DFT results

Formula, Symmetry, System, Method, Result
Hf2V3Si, R-3m, -, r²SCAN, volume 16.3 Å³/atom
lead thiosilicate, P21/c, -, r2SCAN+rVV10, bulk modulus 22 GPa
LiMoO2, P-1, "temperature: 900, bands: hse06, carriers: holes, doping: 19", r2SCAN's bands fitted to HSE06's (with spin-orbit coupling), "band gap of the bands used, in HSE06 with spin-orbit coupling 1.81 eV"
LiPdH2, P4/mmm, nonmagnetic calculation, r²SCAN, volume 8.9 Å³/atom